Computed values

Formula; Symmetry; Method; d_min(Ce–first shell) [angstrom]; Maximum first-shell bond length around cerium [angstrom]
CeAs5; P21/m; GGA-PBEsol; 2.898; 3.240
K2CeAg2S4; C2/m; r²SCAN; 2.763; 2.789